First-principles data

[r2SCAN+rVV10] one Zn atom on free-standing monolayer GaSe with one Se vacancy in the upper face (remark: this method missed its lab check; may not be converged): energy relative to the free atom (at the transition state for passing through) = 0.89 eV, energy relative to bulk Zn (at the transition state for passing through) = 2.58 eV, energy relative to an adatom on the pristine sheet (at the transition state for passing through) = 1.02 eV